Relaxed structures from a DFT study of these cases:
- C on O's site with added F near the interface of amorphous HfO2 on amorphous InGaZnO4
- C on O's site near the interface of amorphous HfO2 on amorphous InGaZnO4

They can include metastable forms and reference structures, such as a clean host or a free molecule. Learned potentials proposed many of the starting structures, and made any amorphous part.

A periodic cell (CGa20Hf40In20O159Zn20, charge +4), relaxed in r2SCAN:
260
Lattice="11 0 0 0 11 0 0 0 26.3517" pbc="T T T"
O 7.904 1.028 0.062
O 6.065 8.386 0.093
In 1.744 9.31 0.233
O 5.221 0.074 0.435
O 4.407 5.66 0.43
Ga 0.855 4.346 0.694
O 3.449 8.245 0.664
O 10.312 5.54 0.754
In 9.547 2.136 0.911
Zn 5.254 2.005 1.01
O 0.232 7.901 1.157
O 7.627 9.756 1.535
Zn 6.983 7.499 1.582
O 7.151 5.416 1.755
In 4.877 9.574 1.801
In 1.892 1.036 1.874
In 9.703 9.519 1.882
O 0.783 10.244 1.866
O 0.77 2.842 1.955
O 1.811 5.389 1.964
Zn 7.299 0.578 2.095
Ga 9.006 5.49 2.135
O 3.659 2.178 2.167
In 3.659 6.562 2.152
O 6.629 2.386 2.396
O 8.752 7.41 2.356
O 9.302 0.798 2.617
O 9.218 3.649 2.596
Ga 0.702 6.808 2.575
O 3.252 10.499 2.749
Zn 2.906 3.785 2.84
O 5.336 7.743 2.759
Zn 6.188 4.162 2.967
O 2.09 7.78 3.25
O 5.836 10.863 3.405
O 4.484 4.854 3.477
Ga 1.754 9.629 3.545
O 10.439 5.917 3.618
Zn 4.27 1.015 3.683
In 0.078 3.834 3.731
Zn 8.196 2.462 3.888
O 10.341 9.216 3.93
O 1.267 0.623 4.056
In 10.232 0.32 4.524
O 1.944 4.012 4.543
In 9.116 7.552 4.562
In 5.837 7.26 4.693
Ga 6.831 10.4 4.842
O 7.511 6.019 4.894
O 7.323 8.688 4.95
O 10.145 2.636 5.116
O 6.803 3.27 5.053
O 8.193 0.665 5.185
O 3.921 6.677 5.224
O 2.414 9.542 5.326
O 3.789 1.895 5.384
In 3.639 4.612 5.526
In 2.118 0.603 6.019
Zn 5.518 2.132 6.084
Ga 7.222 4.69 6.136
Ga 3.1 8.043 6.091
O 5.956 0.099 6.346
O 0.084 10.604 6.361
O 9.894 7.456 6.527
Ga 10.649 3.094 6.833
O 4.827 8.507 6.78
Zn 0.369 8.71 6.786
O 5.559 5.042 6.933
Ga 7.781 0.95 7.028
O 1.842 7.502 7.279
O 1.037 1.931 7.402
O 0.078 4.767 7.494
Ga 4.851 10.183 7.526
O 9.256 2.117 7.629
O 3.103 4.447 7.58
O 8.395 4.791 7.553
Zn 5.653 6.995 7.627
Ga 9.722 6.08 7.689
O 6.586 2.216 7.752
O 3.125 10.768 7.782
O 8.461 10.488 7.914
Zn 1.712 5.76 8.059
In 10.433 0.304 8.18
Zn 2.301 2.874 8.454
O 7.26 7.292 8.636
Ga 4.812 4.466 8.653
O 0.561 9.498 8.815
In 8.088 3.252 9.07
O 5.733 10.411 9.127
O 4.18 2.749 9.234
O 4.616 6.328 9.17
In 7.566 9.223 9.253
Ga 2.285 10.065 9.335
Zn 5.682 1.373 9.413
O 10.18 6.696 9.459
O 6.341 4.39 9.899
O 9.965 0.991 10
O 2.09 5.935 10.049
O 3.613 8.945 10.002
Ga 10.778 8.407 10.118
O 1.497 3.107 10.348
O 2.086 0.552 10.358
O 7.298 1.784 10.422
Ga 3.393 7.158 10.374
In 6.423 6.491 10.451
O 9.202 9.208 10.706
O 9.187 3.819 10.802
Zn 0.49 1.506 10.905
Ga 9.646 5.591 10.889
In 3.356 2.086 11.065
O 6.473 8.73 11.082
Ga 4.952 9.915 11.061
O 4.911 0.796 11.331
Ga 1.637 4.681 11.301
O 1.182 8.456 11.257
In 8.635 0.535 11.472
O 8.159 6.37 11.625
Zn 6.672 3.104 11.731
O 4.577 6.65 11.804
O 0.068 5.276 12.023
O 3.079 3.888 12.31
O 10.499 1.206 12.643
In 8.413 8.318 12.566
O 4.305 9.441 12.748
Ga 4.309 5.159 12.848
O 1.789 10.512 12.837
In 9.745 3.143 12.872
O 7.831 2.042 13.041
O 5.939 4.298 13.049
Ga 1.071 8.208 13.04
C 1.812 0.611 13.085
O 8.286 10.367 13.162
Zn 5.366 8.011 13.348
O 1.979 6.601 13.427
O 10.337 7.643 13.424
Zn 7.391 5.633 13.656
O 9.169 4.801 13.94
O 7.051 7.496 13.866
O 0.625 3.639 13.962
Zn 9.932 10.663 14.091
Hf 0.137 5.715 14.165
Zn 4.151 10.239 14.434
O 4.263 5.726 14.618
Hf 7.34 1.137 14.79
Hf 1.965 2.334 14.768
O 1.691 8.768 14.777
O 3.254 0.737 15.215
Hf 2.902 7.186 15.289
O 0.289 10.96 15.339
O 4.558 8.437 15.351
O 5.76 2.27 15.457
O 8.783 2.527 15.588
Hf 5.217 4.192 15.62
O 7.006 5.097 15.63
O 5.911 10.737 15.564
O 8.664 0.013 15.718
O 3.167 3.428 15.839
O 1.533 5.723 15.78
O 10.073 6.061 15.908
Hf 8.854 4.495 16.151
O 0.867 2.173 16.334
Hf 10.025 1.211 16.624
Hf 0.974 9.592 16.724
Hf 4.651 0.962 16.847
Hf 5.982 8.995 16.84
O 7.527 7.743 16.947
O 2.256 7.851 17.163
O 10.605 8.184 17.227
Hf 0.473 6.346 17.44
O 10.825 4.2 17.47
O 5.261 4.45 17.538
Hf 1.841 3.395 17.702
O 10.316 10.602 17.848
O 8.185 4.667 17.985
O 5.078 7.561 17.97
O 4.691 10.215 17.979
O 6.044 1.58 18.105
O 2.106 10.447 18.095
O 3.475 2.147 18.186
Hf 6.678 6.113 18.236
Hf 8.859 8.686 18.257
O 9.328 1.934 18.367
O 7.328 10.017 18.368
O 2.027 5.237 18.565
O 1.024 2.214 19.045
Hf 3.414 8.557 18.962
Hf 5.273 3.257 19.278
Hf 9.904 3.742 19.301
O 10.519 6.058 19.291
O 8.053 7.164 19.349
Hf 9.872 0.437 19.735
Hf 2.574 0.838 19.726
O 1.566 7.865 19.688
Hf 6.398 0.351 19.822
O 5.819 5.322 19.829
O 9.897 9.129 19.967
O 4.595 1.311 20.348
O 6.864 2.517 20.301
Hf 1.363 5.868 20.418
O 8.61 4.672 20.474
O 3.132 9.973 20.457
O 0.648 0.125 20.639
O 4.182 7.61 20.591
O 8.185 0.113 20.777
O 9.777 2.2 20.829
O 4.09 3.837 20.785
O 0.39 4.161 20.804
Hf 9.221 6.526 20.976
Hf 0.665 9.108 21.131
O 2.327 1.971 21.445
O 6.032 9.941 21.39
Hf 4.653 5.749 21.612
O 0.107 7.039 21.748
Hf 0.461 2.355 21.928
Hf 7.604 3.594 21.878
O 7.999 7.792 21.922
O 2.528 5.965 22.011
Hf 4.193 9.218 22.209
O 6.493 5.218 22.317
Hf 4.156 2.348 22.356
Hf 7.929 9.751 22.389
O 2.101 8.71 22.537
O 10.105 9.558 22.565
O 4.059 0.21 22.81
O 8.902 5.47 22.828
O 6.185 2.454 22.924
O 5.081 7.393 23.041
O 4.143 4.301 23.206
O 8.75 2.864 23.38
O 0.589 0.851 23.453
Hf 1.553 6.994 23.498
O 0.463 3.453 23.57
Hf 7.244 6.714 23.586
O 8.525 0.078 23.991
O 7.223 8.775 24.085
O 3.298 2.117 24.306
Hf 10.399 10.447 24.405
Hf 9.686 4.425 24.46
O 3.962 9.245 24.478
O 6.137 0.312 24.553
Hf 7.296 2.017 24.648
O 0.092 6.043 24.558
O 2.952 6.339 24.722
Hf 4.143 0.218 24.851
O 5.893 5.853 24.893
O 0.64 8.631 24.88
Hf 1.223 2.041 25.018
Hf 3.986 4.328 25.176
O 8.522 6.372 25.2
Hf 4.587 7.426 25.311
O 5.569 3.062 25.746
O 8.208 3.641 25.702
Hf 7.27 10.023 25.783
O 10.831 0.76 25.949
O 10.742 3.275 25.923
Hf 10.179 7.288 25.86
O 9.311 9.239 25.91
O 2.248 3.695 26.003
O 2.402 0.37 26.094
Zn 6.746 4.801 26.317

A periodic cell (CGa20Hf40In20O159Zn20, charge +2), relaxed in r2SCAN:
260
Lattice="11 0 0 0 11 0 0 0 26.3517" pbc="T T T"
O 7.946 1.031 0.044
O 6.11 8.377 0.092
In 1.797 9.301 0.229
O 5.264 0.071 0.42
O 4.469 5.65 0.428
Ga 0.893 4.352 0.692
O 3.495 8.225 0.659
O 10.341 5.537 0.752
In 9.576 2.154 0.907
Zn 5.291 2.005 1.008
O 0.278 7.897 1.157
O 7.662 9.768 1.524
Zn 7.021 7.504 1.599
O 7.192 5.422 1.779
In 4.922 9.572 1.789
O 0.825 10.245 1.849
In 1.916 1.047 1.86
O 1.855 5.405 1.947
In 9.742 9.539 1.877
O 0.797 2.856 1.956
Zn 7.344 0.595 2.082
O 3.688 2.181 2.143
Ga 9.049 5.5 2.144
In 3.719 6.548 2.166
O 6.677 2.405 2.373
O 8.797 7.425 2.35
O 9.351 0.796 2.599
O 9.254 3.656 2.621
Ga 0.752 6.813 2.581
O 3.289 10.51 2.707
Zn 2.946 3.781 2.846
O 5.379 7.757 2.774
Zn 6.233 4.171 3.019
O 2.13 7.797 3.252
O 5.872 10.884 3.377
O 4.507 4.849 3.469
Ga 1.799 9.652 3.535
O 10.476 5.928 3.615
Zn 4.295 1.016 3.671
In 0.11 3.838 3.755
Zn 8.225 2.481 3.91
O 10.377 9.241 3.92
O 1.308 0.641 4.037
In 10.275 0.343 4.53
O 1.98 4.037 4.526
In 9.148 7.581 4.559
In 5.864 7.337 4.741
Ga 6.872 10.457 4.824
O 7.527 6.073 4.915
O 7.375 8.749 4.909
O 6.815 3.332 5.024
O 8.228 0.728 5.171
O 10.22 2.622 5.15
O 3.947 6.688 5.187
O 3.826 1.918 5.346
O 2.513 9.6 5.283
In 3.658 4.626 5.556
In 2.155 0.644 6.021
Ga 3.113 8.063 6.04
Zn 5.527 2.172 6.109
Ga 7.223 4.734 6.149
O 5.98 0.134 6.309
O 0.134 10.613 6.354
O 9.879 7.517 6.532
O 4.863 8.514 6.729
Zn 0.388 8.722 6.82
Ga 10.739 3.102 6.88
O 5.56 5.056 6.949
Ga 7.814 0.994 7.037
O 1.845 7.485 7.182
O 1.111 1.931 7.445
O 0.09 4.84 7.363
Ga 4.89 10.199 7.491
O 3.107 4.401 7.577
O 8.401 4.835 7.558
O 9.315 2.144 7.668
O 6.626 2.259 7.718
Ga 9.742 6.113 7.669
Zn 5.591 6.986 7.658
O 3.165 10.779 7.746
O 8.51 10.503 7.852
Zn 1.743 5.731 8.017
In 10.465 0.317 8.178
O 7.212 7.324 8.633
Zn 2.426 2.742 8.672
Ga 4.789 4.431 8.695
O 0.618 9.524 8.825
In 8.076 3.293 9.057
O 5.787 10.43 9.063
O 4.581 6.31 9.202
In 7.576 9.255 9.194
O 4.241 2.772 9.321
Ga 2.332 10.161 9.337
O 10.15 6.778 9.432
Zn 5.602 1.403 9.521
O 6.379 4.426 9.925
O 1.986 6.113 9.958
O 3.632 8.98 9.96
O 10.063 0.887 10.061
O 1.161 3.409 10.052
Ga 10.818 8.471 10.157
O 2.201 0.682 10.317
O 7.347 1.8 10.383
Ga 3.346 7.213 10.391
In 6.394 6.509 10.454
Zn 0.602 1.729 10.655
O 9.181 9.256 10.672
O 9.184 3.907 10.776
Ga 9.63 5.684 10.857
O 6.478 8.732 11.069
Ga 4.961 9.863 11.073
Ga 1.579 4.78 11.155
O 5.094 0.673 11.338
O 1.178 8.424 11.331
In 8.667 0.561 11.502
O 8.147 6.439 11.629
Zn 6.661 3.147 11.696
O 4.564 6.746 11.814
In 3.327 1.524 11.993
O 0.03 5.411 12.039
O 2.918 4.177 12.244
O 10.615 1.445 12.546
In 8.257 8.426 12.454
O 4.125 9.442 12.717
In 9.697 3.324 12.809
Ga 4.275 5.2 12.788
O 0.552 10.547 12.893
O 7.912 2.12 12.979
O 5.911 4.344 13.049
Ga 0.974 8.6 13.144
C 0.592 0.749 13.227
O 8.16 10.474 13.226
Zn 5.271 8.094 13.41
O 1.774 6.873 13.56
O 10.179 8.121 13.628
Zn 7.317 5.73 13.722
O 6.999 7.604 13.87
O 0.539 3.7 14.032
O 9.098 4.902 13.954
Hf 0.177 5.706 14.178
Zn 3.558 10.101 14.39
Hf 1.919 2.241 14.613
O 4.216 5.713 14.601
Hf 7.347 1.01 14.677
Zn 9.567 9.67 14.655
O 1.857 8.973 14.884
O 5.772 2.223 15.336
Hf 2.882 7.162 15.289
O 4.53 8.406 15.318
O 3.092 0.652 15.357
O 8.772 2.41 15.544
Hf 5.165 4.126 15.546
O 5.882 10.719 15.537
O 10.991 10.646 15.563
O 6.98 5.078 15.673
O 3.162 3.312 15.816
O 1.556 5.657 15.772
O 8.48 10.858 15.84
O 10.082 6.021 15.904
Hf 8.865 4.41 16.096
O 0.775 2.022 16.228
Hf 9.944 1.079 16.615
Hf 4.653 0.926 16.721
Hf 5.962 8.995 16.772
Hf 0.98 9.503 16.842
O 7.561 7.774 16.909
O 2.243 7.761 17.182
O 10.577 8.117 17.276
O 10.819 4.139 17.412
Hf 0.477 6.263 17.423
O 5.252 4.347 17.482
Hf 1.788 3.237 17.61
O 4.568 10.147 17.824
O 8.231 4.638 17.945
O 5.085 7.51 17.912
O 10.142 10.518 18.038
O 6.004 1.513 18.106
Hf 6.668 6.059 18.129
O 3.432 2.071 18.206
O 9.329 1.978 18.349
Hf 8.806 8.678 18.31
O 2.023 10.349 18.258
O 7.186 9.932 18.423
O 2.019 5.082 18.523
Hf 3.468 8.525 18.947
O 0.941 2.059 19.014
Hf 5.269 3.207 19.239
Hf 9.893 3.801 19.269
O 10.568 5.969 19.273
O 7.984 7.091 19.301
Hf 9.962 0.613 19.75
Hf 2.6 0.784 19.742
O 5.823 5.267 19.75
O 1.648 7.793 19.711
Hf 6.45 0.359 19.821
O 9.91 8.625 20.064
O 6.916 2.495 20.267
O 4.634 1.301 20.365
Hf 1.435 5.793 20.382
O 3.283 9.951 20.445
O 8.625 4.731 20.457
O 4.278 7.589 20.581
O 0.654 0.025 20.673
O 8.31 0.02 20.695
O 4.118 3.813 20.777
O 0.453 4.11 20.773
O 9.735 2.303 20.894
Hf 9.256 6.617 20.912
Hf 0.648 9.006 21.125
O 2.335 1.947 21.443
O 6.1 9.977 21.434
Hf 4.721 5.72 21.565
Hf 7.687 3.575 21.84
O 0.186 6.931 21.774
O 7.971 7.784 21.908
Hf 0.487 2.401 21.951
O 2.604 5.926 21.98
Hf 4.249 9.196 22.194
Hf 4.197 2.332 22.335
O 6.546 5.192 22.283
Hf 7.968 9.738 22.396
O 2.145 8.668 22.511
O 10.136 9.497 22.584
O 4.082 0.193 22.807
O 8.952 5.482 22.824
O 6.239 2.44 22.892
O 5.134 7.376 23.04
O 4.202 4.277 23.195
O 8.786 2.882 23.408
O 0.604 0.867 23.458
Hf 1.609 6.949 23.459
O 0.527 3.485 23.577
Hf 7.289 6.688 23.564
O 8.573 0.072 23.975
O 7.283 8.759 24.096
O 3.334 2.111 24.299
Hf 10.443 10.442 24.402
O 6.179 0.312 24.54
Hf 9.704 4.462 24.475
O 4.007 9.232 24.478
Hf 7.317 2.037 24.646
O 0.155 6.042 24.583
O 3.014 6.306 24.705
Hf 4.182 0.21 24.838
O 5.946 5.832 24.884
O 0.688 8.635 24.878
Hf 1.261 2.037 25.022
Hf 4.022 4.319 25.157
O 8.579 6.368 25.193
Hf 4.638 7.409 25.299
O 5.607 3.05 25.732
O 8.236 3.654 25.727
Hf 7.309 10.023 25.775
O 10.778 3.277 25.916
Hf 10.231 7.298 25.86
O 9.356 9.247 25.913
O 10.871 0.758 25.954
O 2.288 3.689 26.004
O 2.441 0.366 26.079
Zn 6.76 4.804 26.348

A periodic cell (CGa20Hf40In20O159Zn20, charge +1, net moment 1 μB), relaxed in r2SCAN:
260
Lattice="11 0 0 0 11 0 0 0 26.3517" pbc="T T T"
O 7.908 1.025 0.06
O 6.082 8.374 0.081
In 1.753 9.299 0.223
O 4.382 5.7 0.448
O 5.216 0.061 0.456
Ga 0.877 4.334 0.714
O 3.464 8.256 0.684
O 10.364 5.563 0.831
In 9.562 2.133 0.916
Zn 5.28 1.997 1.013
O 0.244 7.931 1.108
O 7.639 9.749 1.523
Zn 7.018 7.503 1.586
O 7.201 5.413 1.702
In 4.876 9.552 1.826
O 0.776 10.269 1.833
In 1.909 1.031 1.895
In 9.717 9.541 1.859
O 0.779 2.835 1.974
O 1.853 5.364 1.976
Zn 7.317 0.57 2.087
O 3.684 2.146 2.169
Ga 9.023 5.494 2.212
In 3.674 6.581 2.243
O 8.821 7.436 2.294
O 6.662 2.382 2.392
Ga 0.69 6.775 2.484
O 9.318 0.777 2.603
O 9.243 3.637 2.63
O 5.408 7.731 2.772
O 3.235 10.457 2.798
Zn 2.956 3.756 2.869
Zn 6.241 4.176 2.913
O 2.025 7.816 3.144
O 4.541 4.825 3.437
O 5.871 10.831 3.382
Ga 1.66 9.618 3.543
O 10.485 5.916 3.619
Zn 4.285 0.948 3.688
In 0.129 3.836 3.775
Zn 8.187 2.463 3.908
O 10.379 9.25 3.914
O 1.242 0.638 4.051
In 9.181 7.575 4.546
In 10.219 0.346 4.555
O 2.014 4.018 4.566
O 7.724 5.965 4.59
In 5.874 7.167 4.738
Ga 6.87 10.37 4.827
O 3.765 6.789 4.879
O 7.353 8.65 4.963
O 10.173 2.631 5.146
O 6.8 3.275 5.076
O 8.19 0.692 5.172
O 3.778 1.784 5.346
O 2.193 9.479 5.363
In 3.719 4.764 5.497
In 2.082 0.628 6.021
Ga 7.305 4.797 5.963
Ga 3.073 8.019 6.007
Zn 5.445 2.176 6.097
O 5.977 0.115 6.278
O 5.665 5.588 6.339
O 0.045 10.648 6.406
O 9.932 7.479 6.531
O 4.808 8.487 6.652
Zn 0.45 8.72 6.763
Ga 10.641 3.055 6.889
Ga 7.716 0.986 7.043
O 1.888 7.389 7.24
O 0.078 4.762 7.4
Ga 4.9 10.154 7.439
O 1.033 1.929 7.46
O 3.338 4.36 7.524
O 8.345 4.863 7.489
O 9.192 2.156 7.69
Ga 9.756 6.078 7.674
Zn 5.611 7.016 7.681
O 3.169 10.736 7.672
O 6.462 2.232 7.763
Zn 1.794 5.578 7.919
O 8.455 10.511 7.851
In 10.4 0.298 8.251
O 7.219 7.31 8.674
O 0.618 9.444 8.817
Zn 2.155 2.398 8.945
In 7.918 3.367 9.013
O 5.774 10.41 9.007
Ga 4.418 4.511 9.083
O 4.513 6.417 9.162
In 7.573 9.252 9.208
Ga 2.354 10.089 9.236
Zn 5.49 1.363 9.504
O 10.201 6.603 9.454
O 3.961 2.788 9.688
O 6.195 4.5 9.926
O 2.214 5.631 9.889
O 3.58 8.967 10.031
O 2.058 0.666 10.058
O 9.941 0.849 10.111
Ga 10.847 8.307 10.091
O 7.155 1.932 10.372
Ga 3.114 7.191 10.42
In 6.312 6.607 10.497
O 1.118 2.966 10.58
O 9.241 9.095 10.585
O 9.034 3.88 10.817
Ga 9.611 5.608 10.944
O 6.478 8.75 11.065
Zn 0.495 1.14 11.164
Ga 1.566 4.574 11.238
O 1.303 7.95 11.181
Ga 4.903 9.796 11.193
O 4.89 0.618 11.262
In 8.428 0.705 11.47
In 3.235 1.849 11.654
Zn 6.688 3.319 11.716
O 8.14 6.445 11.666
O 4.44 6.748 11.734
O 0.082 5.334 12.078
O 3.034 4.098 12.285
O 1.607 10.36 12.41
In 8.327 8.536 12.46
O 10.272 1.09 12.728
In 9.764 3.105 12.831
Ga 4.277 5.297 12.8
O 4.31 9.326 12.899
O 7.788 2.232 13
Ga 1.126 8.46 13.013
O 7.717 10.55 13.041
C 2.059 0.324 13.12
O 5.933 4.483 13.072
O 10.315 8.743 13.287
Zn 7.533 5.736 13.614
O 1.775 6.758 13.649
Zn 5.543 8.259 13.784
O 9.297 4.787 13.934
O 7.224 7.602 13.924
O 0.719 3.369 13.975
Zn 10.159 10.523 13.979
Hf 0.415 5.336 14.231
Zn 3.513 10.152 14.396
Hf 7.393 0.96 14.609
O 4.244 5.787 14.616
Hf 1.896 1.717 14.762
O 1.87 8.91 14.848
O 5.89 2.324 15.211
O 0.466 0.092 15.367
Hf 5.304 4.234 15.438
Hf 2.93 7.198 15.381
O 4.565 8.476 15.528
O 8.851 10.95 15.473
O 8.789 2.522 15.574
O 7.086 5.143 15.57
O 3.398 2.969 15.737
O 10.275 6.022 15.797
O 5.978 10.846 15.751
O 3.129 0.328 15.853
O 1.764 5.484 15.922
Hf 8.923 4.481 16.109
O 0.823 2.228 16.375
Hf 10.039 1.219 16.556
Hf 4.714 1.346 16.599
Hf 1.061 9.653 16.769
O 7.47 7.809 16.96
Hf 5.955 9.136 17.018
O 2.249 7.816 17.211
O 10.667 8.18 17.178
O 5.3 4.389 17.407
Hf 0.527 6.324 17.444
O 10.818 4.24 17.461
Hf 1.92 3.415 17.572
O 10.353 10.601 17.793
O 8.213 4.697 17.932
O 5.058 7.543 18.022
O 6.001 1.579 18.113
O 3.512 2.229 18.235
Hf 6.671 6.126 18.176
Hf 8.922 8.661 18.204
O 9.352 1.93 18.323
O 7.494 10.09 18.344
O 2.125 10.338 18.266
O 4.856 10.131 18.471
O 2.038 5.211 18.61
O 1.1 2.305 19.021
Hf 3.445 8.569 19.047
Hf 5.253 3.273 19.248
Hf 9.931 3.729 19.267
O 10.542 6.079 19.275
O 8.072 7.158 19.309
Hf 9.78 0.406 19.689
Hf 2.57 0.884 19.711
O 1.589 7.835 19.742
Hf 6.277 0.279 19.76
O 5.777 5.337 19.761
O 9.934 9.122 19.932
O 6.828 2.55 20.284
O 4.563 1.312 20.39
O 8.627 4.678 20.448
Hf 1.351 5.837 20.431
O 0.573 0.195 20.618
O 2.978 9.971 20.603
O 4.197 7.639 20.675
O 8.112 0.092 20.758
O 9.742 2.179 20.777
O 4.106 3.847 20.809
O 0.347 4.149 20.837
Hf 9.225 6.538 20.952
Hf 0.74 9.155 21.103
O 5.993 9.916 21.437
O 2.314 1.976 21.468
Hf 4.646 5.747 21.613
Hf 7.595 3.589 21.826
O 0.099 7.043 21.753
Hf 0.425 2.297 21.89
O 7.984 7.789 21.901
O 2.527 5.957 22.02
O 6.494 5.228 22.279
Hf 4.169 9.227 22.27
Hf 4.152 2.352 22.362
Hf 7.911 9.753 22.363
O 10.099 9.579 22.538
O 2.071 8.702 22.605
O 4.058 0.221 22.848
O 8.896 5.481 22.822
O 6.19 2.458 22.93
O 5.087 7.387 23.094
O 4.149 4.304 23.229
O 8.771 2.838 23.308
O 0.603 0.827 23.447
Hf 1.524 6.981 23.495
O 0.45 3.413 23.555
Hf 7.227 6.716 23.581
O 8.518 0.096 23.973
O 7.248 8.771 24.079
O 3.299 2.12 24.323
Hf 9.703 4.389 24.396
Hf 10.397 10.428 24.379
O 3.952 9.253 24.515
O 6.136 0.303 24.566
Hf 7.335 1.978 24.602
O 0.068 6.023 24.571
O 2.932 6.346 24.726
Hf 4.142 0.23 24.88
O 5.883 5.824 24.896
O 0.613 8.617 24.877
Hf 1.22 2.042 25.009
Hf 4.008 4.331 25.201
O 8.494 6.35 25.215
Hf 4.575 7.406 25.345
O 8.232 3.606 25.636
O 5.579 3.064 25.763
Hf 7.27 10.008 25.783
O 10.811 0.771 25.919
O 10.749 3.295 25.933
Hf 10.151 7.27 25.867
O 9.303 9.238 25.889
O 2.257 3.685 26.007
O 2.393 0.372 26.103
Zn 6.819 4.799 26.271
